According to DFT (LDA), InAl5P3Sb3 (space group P3m1) has a N(E) within ~0.4 eV of EF of 0.075 states/eV per atom.

At the hybrid DFT (HSE06) level, Mg2SnSiN4 (space group No. 121) shows a computed smallest direct gap of 3.271 eV and a median optical excitation energy of 9.002 eV.